rhombohedral Na2WTcO6 (space group R3) / r²SCAN / maximum local magnetic moment: 1.67 μ_B / magnetisation μ_0M: 0.00 T / energy advantage of parallel spin alignment over the best alternative arrangement: -4 meV per magnetic atom